DFT results

With r²SCAN on HSE06 geometries, we obtain for a nearest-neighbor Mg$_\text{Al}$–Hf$_\text{Al}$ pair in wurtzite AlN (charge -1, spin 1/2, about Cs symmetry, nucleus: N with 4 Al at 1.87 to 1.91 Å, 3.66 Å from the atom with the most spin, mean of 2 alike) (remark: in a test radical the isotropic part was over 25% off the all-electron value) a ¹⁴N isotropic hyperfine coupling constant of 16.7 MHz and a ¹⁴N anisotropic hyperfine constant b (A∥ = a + 2b) of 1.08 MHz.
Calculations on a nearest-neighbor F$_\text{N}$–Al$_\text{Ga}$ pair in wurtzite GaN (charge +1, spin 1/2, about Cs symmetry, nucleus: N with 4 Ga at 1.94 Å, 1.94 Å from the atom with the most spin) with DD-PBE0 on HSE06 geometries (remark: this charge is never the stable one) yield a ¹⁴N isotropic hyperfine coupling constant of 31.1 MHz, a ¹⁴N anisotropic hyperfine constant b (A∥ = a + 2b) of 3.55 MHz, a ¹⁴N quadrupole coupling constant e²qQ/h of -0.12 MHz and an integrated spin magnetization in the atom's Voronoi volume of 0.078 electrons.
With r²SCAN on HSE06 geometries, we obtain for a nearest-neighbor Be$_\text{B}$–Al$_\text{B}$ pair in hexagonal BN (at the measured lattice, charge +1, spin 1, about C1 symmetry, nucleus: N with 2 B at 1.42 Å and 1 Be at 1.55 Å, 2.54 Å from the atom with the most spin) (remark: in a test radical the isotropic part was over 25% off the all-electron value) a ¹⁴N isotropic hyperfine coupling constant of 7.61 MHz and a ¹⁴N anisotropic hyperfine constant b (A∥ = a + 2b) of 3.88 MHz.